First-principles data

1. the aqueous cleavage of the Sc-O bond of ScF2(H2O)-OSc(OH)2(H2O) (a cluster model of Sc2O3) by acid hydrolysis with H3O⁺, 3 further explicit waters, etchant at 1 mol/L, hydrolysis: r²SCAN-D4/SMD//B3LYP-D4 (remark: this method missed its lab check; the metal has fewer neighbors than in many solids, so may react far more easily than its film; the metal may hold too few waters; ωB97M-V's barriers on metals are below measured ones; forms with a further bridge, which can be much lower, were left out) Gibbs free energy barrier at 25 °C (largest rise from the reactants or any preceding minimum) 42.3 kJ/mol, log10 of the reaction rate per bond in 1/s from the Eyring equation at 25 °C with 1 M etchant 5.4
2. breaking of the Si-O bond in Si(OH)3-OB(OH)3⁻ (a model cluster for borosilicate glass) by H2PO4⁻ in aqueous solution, explicit solvation by 3 further H2O, 1 mol dm⁻³ etchant, associative mechanism as an alternative to the lowest route found: r²SCAN-D4/SMD//B3LYP-D4 (remark: this method missed its lab check; continuum solvation is poor at so high a charge) Gibbs free energy barrier at 25 °C (largest rise from the reactants or any preceding minimum) 59.1 kJ/mol
3. aqueous HO2⁻ oxidizing the Si-Si bond of the silicon model cluster Si(OH)3-Si(OH)3, alternative path (not the lowest found) via multi-step oxidation, 3 extra explicit waters, 1 M etchant: ωB97M-V/C-PCM//B3LYP-D4 (remark: this method missed its lab check) Gibbs free energy barrier at 25 °C (largest rise from the reactants or any preceding minimum) 28.2 kJ/mol
4. H3PO4-assisted hydrolysis of the Si–N bond in the silicon nitride cluster model Si(OH)3-NHSi(NH2)3 in aqueous solution, with 3 extra explicit water molecules and 1 M etchant, via an associative route: LC-ωPBE-D3(BJ)/SMD//B3LYP-D4 (remark: this method missed its lab check; ωB97M-V's Si-N barriers are far below those from measured etch rates) Gibbs free energy barrier at 25 °C (largest rise from the reactants or any preceding minimum) 60.5 kJ/mol, log10 of the reaction rate per bond in 1/s from the Eyring equation at 25 °C with 1 M etchant 2.2